Relaxed structures from a DFT study of H2 adsorbed on Al/Rh-terminated RhAl(110) precovered with 8.9 CH3 per nm²

They can include metastable forms and reference structures, such as a clean host or a free molecule. Learned potentials proposed many of the starting structures, and made any amorphous part.

A slab (Al32C9H29Rh32), relaxed in rev-vdW-DF2 with the first 32 atoms held:
102
Lattice="10.3569 0 0 -3.4523 9.7646 0 0 0 25" pbc="T T F"
Rh 0.863 1.221 6
Al 3.452 1.221 6
Rh 6.042 1.221 6
Al 8.631 1.221 6
Al 0 3.662 6
Rh 2.589 3.662 6
Al 5.178 3.662 6
Rh 7.768 3.662 6
Rh -0.863 6.103 6
Al 1.726 6.103 6
Rh 4.315 6.103 6
Al 6.905 6.103 6
Al -1.726 8.544 6
Rh 0.863 8.544 6
Al 3.452 8.544 6
Rh 6.042 8.544 6
Al 0 0 8.114
Rh 2.589 0 8.114
Al 5.178 0 8.114
Rh 7.768 0 8.114
Rh -0.863 2.441 8.114
Al 1.726 2.441 8.114
Rh 4.315 2.441 8.114
Al 6.905 2.441 8.114
Al -1.726 4.882 8.114
Rh 0.863 4.882 8.114
Al 3.452 4.882 8.114
Rh 6.042 4.882 8.114
Rh -2.589 7.324 8.114
Al 0 7.324 8.114
Rh 2.589 7.324 8.114
Al 5.179 7.324 8.114
Rh 0.878 1.224 10.145
Rh 6.061 1.204 10.245
Rh 7.785 3.629 10.202
Al 0.004 3.662 10.224
Rh 2.582 3.683 10.209
Rh -0.882 6.109 10.16
Rh 4.298 6.11 10.241
Al 6.896 6.076 10.225
Rh 0.895 8.545 10.208
Rh 6.019 8.548 10.222
Al -1.718 8.556 10.192
Al 3.457 1.233 10.258
Al 8.626 1.206 10.27
Al 5.187 3.659 10.292
Al 1.73 6.104 10.264
Al 3.455 8.54 10.324
Rh -2.542 7.314 12.233
Al -0.011 7.312 12.239
Al 0.042 0.03 12.259
Rh -0.785 2.433 12.297
Al 1.737 2.428 12.347
Rh 0.806 4.86 12.28
Rh -0.921 9.729 12.299
Rh 4.28 2.433 12.369
Al 6.89 2.428 12.392
Al -1.702 4.848 12.353
Al 3.502 4.877 12.386
Rh 6.125 4.91 12.362
Al 5.212 7.326 12.358
Al 1.674 9.748 12.365
Rh 7.819 0 12.481
Rh 2.538 7.296 12.472
H -2.106 7.121 13.866
H 7.491 7.622 13.873
C -0.199 5.257 14.239
C 7.208 1.265 14.27
C 3.053 5.941 14.265
C 1.75 8.379 14.258
C 5.159 8.599 14.274
C -0.104 2.21 14.363
H 6.823 2.304 14.408
H 3.433 4.903 14.419
H 5.468 7.537 14.412
H 1.329 9.404 14.372
C 4.17 2.478 14.532
H -1.222 4.935 14.53
C 6.366 5.009 14.539
C -1.289 9.651 14.453
H -0.133 6.295 14.599
H 0.91 2.526 14.67
H 0.956 7.762 14.697
H 6.01 9.158 14.688
H 6.449 0.669 14.788
H -0.229 1.197 14.76
H 8.138 1.25 14.838
H 0.471 4.633 14.842
H 2.093 5.943 14.783
H 3.773 6.556 14.816
H -2.332 9.502 14.755
H 2.517 0.802 14.932
H 3.176 2.779 14.9
H -0.809 2.874 14.877
H 4.905 3.182 14.93
H 6.875 4.122 14.948
H 6.939 5.88 14.879
H 2.612 8.333 14.929
H -0.738 8.799 14.871
H 4.38 1.488 14.956
H 5.38 5.061 15.016
H 4.313 8.728 14.954

A slab (Al32C9H29Rh32), relaxed in rev-vdW-DF2 with the first 32 atoms held:
102
Lattice="10.3569 0 0 -3.4523 9.7646 0 0 0 25" pbc="T T F"
Rh 0.863 1.221 6
Al 3.452 1.221 6
Rh 6.042 1.221 6
Al 8.631 1.221 6
Al 0 3.662 6
Rh 2.589 3.662 6
Al 5.178 3.662 6
Rh 7.768 3.662 6
Rh -0.863 6.103 6
Al 1.726 6.103 6
Rh 4.315 6.103 6
Al 6.905 6.103 6
Al -1.726 8.544 6
Rh 0.863 8.544 6
Al 3.452 8.544 6
Rh 6.042 8.544 6
Al 0 0 8.114
Rh 2.589 0 8.114
Al 5.178 0 8.114
Rh 7.768 0 8.114
Rh -0.863 2.441 8.114
Al 1.726 2.441 8.114
Rh 4.315 2.441 8.114
Al 6.905 2.441 8.114
Al -1.726 4.882 8.114
Rh 0.863 4.882 8.114
Al 3.452 4.882 8.114
Rh 6.042 4.882 8.114
Rh -2.589 7.324 8.114
Al 0 7.324 8.114
Rh 2.589 7.324 8.114
Al 5.179 7.324 8.114
Rh 0.895 1.203 10.166
Rh 6.013 1.236 10.225
Al 8.634 1.227 10.234
Rh 7.792 3.616 10.206
Al 0.016 3.67 10.237
Rh 2.57 3.68 10.204
Rh -0.886 6.119 10.171
Rh 4.322 6.097 10.227
Al 6.908 6.087 10.238
Al -1.727 8.532 10.235
Rh 0.903 8.525 10.22
Rh 6.024 8.551 10.166
Al 3.45 1.223 10.27
Al 5.179 3.649 10.28
Al 1.744 6.117 10.282
Al 3.464 8.553 10.286
Rh 7.901 0.026 12.259
Rh -0.761 2.486 12.285
Al -1.721 4.876 12.317
Rh 0.84 4.931 12.307
Rh 6.1 4.851 12.329
Al -0.034 7.303 12.326
Al 5.25 7.332 12.335
Rh 7.759 7.288 12.284
Al -3.403 9.736 12.279
Rh -0.891 9.705 12.332
Al 1.732 2.427 12.387
Rh 4.262 2.443 12.372
Al 3.479 4.885 12.382
Al 1.691 9.747 12.354
Al 6.861 2.415 12.502
Rh 2.653 7.328 12.475
C 7.497 1.386 14.245
C 2.151 8.632 14.246
C 0.166 2.304 14.278
C 0.102 5.49 14.315
C 3.282 6.147 14.29
C 6.916 7.725 14.286
H 8.017 0.409 14.384
H 3.602 5.089 14.422
H 1.791 9.68 14.372
C 4.079 2.54 14.53
C 6.53 4.634 14.456
C -0.911 9.502 14.487
H 1.222 2.46 14.575
H -0.894 5.135 14.63
H 0.141 6.543 14.647
H 5.919 7.354 14.589
H 6.949 8.774 14.614
H -0.108 1.322 14.69
H 8.145 2.118 14.736
H 6.557 1.317 14.807
H -0.384 3.088 14.81
H 6.465 3.616 14.848
H 7.49 5.056 14.784
H 4.089 6.718 14.769
H 1.399 8.056 14.796
H -0.972 8.463 14.831
H 3.102 8.621 14.786
H 3.425 0.203 14.923
H 1.664 0.262 14.885
H 3.068 2.342 14.903
H 4.406 3.509 14.92
H 0.843 4.932 14.904
H 5.738 5.229 14.931
H 2.379 6.233 14.898
H 7.638 7.16 14.891
H 4.731 1.779 14.983
H 2.548 3.819 17.001
H 1.945 4.164 17.287

A slab (Al32C9H29Rh32), relaxed in rev-vdW-DF2 with the first 32 atoms held:
102
Lattice="10.3569 0 0 -3.4523 9.7646 0 0 0 25" pbc="T T F"
Rh 0.863 1.221 6
Al 3.452 1.221 6
Rh 6.042 1.221 6
Al 8.631 1.221 6
Al 0 3.662 6
Rh 2.589 3.662 6
Al 5.178 3.662 6
Rh 7.768 3.662 6
Rh -0.863 6.103 6
Al 1.726 6.103 6
Rh 4.315 6.103 6
Al 6.905 6.103 6
Al -1.726 8.544 6
Rh 0.863 8.544 6
Al 3.452 8.544 6
Rh 6.042 8.544 6
Al 0 0 8.114
Rh 2.589 0 8.114
Al 5.178 0 8.114
Rh 7.768 0 8.114
Rh -0.863 2.441 8.114
Al 1.726 2.441 8.114
Rh 4.315 2.441 8.114
Al 6.905 2.441 8.114
Al -1.726 4.882 8.114
Rh 0.863 4.882 8.114
Al 3.452 4.882 8.114
Rh 6.042 4.882 8.114
Rh -2.589 7.324 8.114
Al 0 7.324 8.114
Rh 2.589 7.324 8.114
Al 5.179 7.324 8.114
Rh 0.853 1.242 10.216
Rh 6.044 1.226 10.22
Rh 7.774 3.643 10.24
Rh 2.565 3.687 10.204
Rh -0.882 6.104 10.154
Al 1.721 6.104 10.23
Rh 4.335 6.091 10.179
Al 6.905 6.105 10.247
Al -1.71 8.542 10.21
Rh 6.062 8.524 10.159
Rh 0.88 8.552 10.205
Al 3.485 1.237 10.26
Al 8.617 1.216 10.272
Al -0.028 3.65 10.27
Al 5.169 3.66 10.286
Al 3.433 8.538 10.263
Al 6.889 9.736 12.247
Rh 2.61 -0.001 12.267
Al -1.74 4.937 12.322
Rh 0.787 4.887 12.291
Rh 2.533 7.248 12.279
Al 0.004 7.33 12.3
Rh -2.536 7.377 12.312
Rh 4.285 9.696 12.271
Al 6.849 2.436 12.391
Al 1.696 2.471 12.359
Rh 4.27 2.454 12.372
Al 3.459 4.908 12.408
Rh 6.049 4.958 12.352
Al 5.194 7.359 12.362
Rh 9.459 2.4 12.47
Al 1.752 9.762 13.051
H 2.088 0.202 13.884
H -0.546 9.6 13.941
C 3.022 6.313 14.243
C 4.977 8.904 14.225
C 0.433 2.094 14.269
C 8.028 2.439 14.27
C 0.131 5.253 14.343
H 1.528 2.236 14.412
H 6.924 2.518 14.423
C 3.962 2.552 14.529
C 6.02 5.104 14.501
H 3.145 5.242 14.513
C -2.221 7.476 14.467
H 5.357 7.891 14.467
H 5.778 9.552 14.612
H 0.248 1.097 14.698
H -0.853 4.885 14.678
H 0.184 6.295 14.687
H 2.099 6.599 14.748
H 3.866 6.81 14.725
H 8.311 1.527 14.799
H 8.405 3.317 14.809
H -1.222 7.811 14.775
H 4.083 9.04 14.84
H 3.418 1.68 14.905
H -0.009 2.844 14.927
H 3.418 3.445 14.875
H 5.205 4.504 14.909
H 0.899 4.681 14.879
H 6.964 4.721 14.908
H 5.917 6.13 14.869
H 7.956 6.498 14.919
H 7.421 8.19 14.897
H 4.941 2.559 15.023
C 1.757 9.522 15.068
H 2.17 8.544 15.353
H 0.756 9.586 15.524
H 5.824 0.527 15.566

A slab (Al32C9H29Rh32), relaxed in rev-vdW-DF2 with the first 32 atoms held:
102
Lattice="10.3569 0 0 -3.4523 9.7646 0 0 0 25" pbc="T T F"
Rh 0.863 1.221 6
Al 3.452 1.221 6
Rh 6.042 1.221 6
Al 8.631 1.221 6
Al 0 3.662 6
Rh 2.589 3.662 6
Al 5.178 3.662 6
Rh 7.768 3.662 6
Rh -0.863 6.103 6
Al 1.726 6.103 6
Rh 4.315 6.103 6
Al 6.905 6.103 6
Al -1.726 8.544 6
Rh 0.863 8.544 6
Al 3.452 8.544 6
Rh 6.042 8.544 6
Al 0 0 8.114
Rh 2.589 0 8.114
Al 5.178 0 8.114
Rh 7.768 0 8.114
Rh -0.863 2.441 8.114
Al 1.726 2.441 8.114
Rh 4.315 2.441 8.114
Al 6.905 2.441 8.114
Al -1.726 4.882 8.114
Rh 0.863 4.882 8.114
Al 3.452 4.882 8.114
Rh 6.042 4.882 8.114
Rh -2.589 7.324 8.114
Al 0 7.324 8.114
Rh 2.589 7.324 8.114
Al 5.179 7.324 8.114
Rh 0.895 1.203 10.166
Rh 6.013 1.237 10.226
Al 8.634 1.227 10.234
Rh 7.793 3.616 10.206
Al 0.016 3.67 10.238
Rh 2.569 3.681 10.204
Rh -0.885 6.118 10.171
Rh 4.321 6.098 10.227
Al 6.908 6.087 10.237
Al -1.727 8.533 10.235
Rh 0.903 8.525 10.22
Rh 6.025 8.55 10.166
Al 3.45 1.224 10.27
Al 5.178 3.65 10.28
Al 1.744 6.117 10.283
Al 3.464 8.553 10.286
Rh 7.9 0.024 12.258
Rh -0.762 2.485 12.285
Al -1.722 4.876 12.317
Rh 0.839 4.931 12.311
Rh 6.1 4.854 12.327
Al -0.033 7.304 12.324
Al 5.25 7.333 12.334
Rh 7.762 7.288 12.284
Al -3.403 9.735 12.28
Rh -0.891 9.707 12.332
Al 1.73 2.427 12.387
Rh 4.26 2.446 12.373
Al 3.477 4.887 12.383
Al 1.69 9.748 12.354
Al 6.859 2.417 12.501
Rh 2.653 7.329 12.475
C 7.493 1.393 14.241
C 2.152 8.636 14.245
C 0.163 2.292 14.277
C 0.124 5.471 14.329
C 3.289 6.153 14.291
C 6.932 7.722 14.289
H 8.008 0.413 14.376
H 3.607 5.094 14.424
H 1.792 9.684 14.372
C 4.078 2.553 14.531
C 6.541 4.637 14.453
C -0.906 9.506 14.486
H 1.22 2.444 14.574
H -0.872 5.117 14.646
H 5.939 7.343 14.591
H 6.958 8.771 14.616
H -0.112 1.309 14.686
H 8.144 2.118 14.736
H 0.168 6.524 14.663
H 6.552 1.326 14.803
H -0.385 3.075 14.812
H 6.476 3.618 14.845
H 7.503 5.057 14.778
H 4.099 6.724 14.767
H 1.399 8.06 14.796
H -0.951 8.466 14.831
H 3.102 8.624 14.785
H 3.424 0.22 14.921
H 1.662 0.252 14.885
H 3.064 2.375 14.91
H 4.423 3.516 14.919
H 0.866 4.909 14.913
H 5.752 5.234 14.929
H 2.389 6.243 14.902
H 7.66 7.163 14.892
H 4.716 1.781 14.984
H 5.358 8.797 16.916
H 4.824 9.326 16.948

A slab (Al32C9H29Rh32), relaxed in rev-vdW-DF2 with the first 32 atoms held:
102
Lattice="10.3569 0 0 -3.4523 9.7646 0 0 0 22.5" pbc="T T F"
Rh 0.863 1.221 6
Al 3.452 1.221 6
Rh 6.042 1.221 6
Al 8.631 1.221 6
Al 0 3.662 6
Rh 2.589 3.662 6
Al 5.178 3.662 6
Rh 7.768 3.662 6
Rh -0.863 6.103 6
Al 1.726 6.103 6
Rh 4.315 6.103 6
Al 6.905 6.103 6
Al -1.726 8.544 6
Rh 0.863 8.544 6
Al 3.452 8.544 6
Rh 6.042 8.544 6
Al 0 0 8.114
Rh 2.589 0 8.114
Al 5.178 0 8.114
Rh 7.768 0 8.114
Rh -0.863 2.441 8.114
Al 1.726 2.441 8.114
Rh 4.315 2.441 8.114
Al 6.905 2.441 8.114
Al -1.726 4.882 8.114
Rh 0.863 4.882 8.114
Al 3.452 4.882 8.114
Rh 6.042 4.882 8.114
Rh -2.589 7.324 8.114
Al 0 7.324 8.114
Rh 2.589 7.324 8.114
Al 5.179 7.324 8.114
Rh 0.859 1.219 10.154
Al 3.447 1.222 10.213
Rh 6.065 1.221 10.221
Rh 2.605 3.654 10.168
Rh 7.765 3.665 10.232
Rh -0.864 6.083 10.195
Al 1.726 6.104 10.229
Rh 4.296 6.121 10.212
Al -1.721 8.53 10.211
Rh 0.866 8.547 10.154
Rh 6.017 8.548 10.214
Al 8.625 1.227 10.269
Al -0.014 3.679 10.262
Al 5.178 3.672 10.285
Al 6.924 6.089 10.316
Al 3.457 8.563 10.267
Rh 2.593 0.001 12.183
Al 0.024 0.013 12.278
Al 1.69 2.442 12.325
Rh 4.234 2.394 12.327
Rh -0.837 2.459 12.272
Rh 0.902 4.939 12.275
Al -0.005 7.307 12.317
Rh -2.518 7.398 12.335
Rh 2.558 7.357 12.278
Al 1.693 9.761 12.293
Al 6.871 2.476 12.384
Al 3.423 4.857 12.397
Rh 6.001 4.903 12.381
Al 5.207 7.34 12.385
Rh 7.767 0.02 12.458
Al 8.596 4.927 13.066
H 2.79 0.124 14.239
C 0.187 1.886 14.175
C 1.697 7.931 14.235
C 7.244 1.315 14.264
C 1.845 4.771 14.274
C 4.895 8.549 14.264
H 1.262 1.971 14.433
H 6.787 2.322 14.416
H 5.26 7.507 14.417
H -0.053 0.868 14.532
C 4.109 2.226 14.49
H 2.912 4.915 14.546
C 5.745 5.033 14.527
H 0.688 7.591 14.538
C -2.373 7.791 14.481
H 1.737 8.982 14.573
H 1.571 3.823 14.744
H 6.547 0.661 14.8
H 8.196 1.357 14.798
H -0.335 2.599 14.824
H 1.319 5.583 14.782
H 2.411 7.361 14.846
H 3.965 8.589 14.832
H -2.579 8.825 14.77
H 5.657 9.148 14.777
H 4.54 1.291 14.865
H 3.084 2.268 14.876
H 4.665 3.06 14.919
H 4.702 5.102 14.864
H 6.274 5.897 14.933
H -1.375 7.551 14.868
H 6.186 4.148 14.999
H 7.266 7.146 14.992
H -0.695 9.644 14.971
C -1.545 4.684 15.062
H -0.485 4.669 15.35
H 8.366 3.729 15.383
H 8.323 5.472 15.65
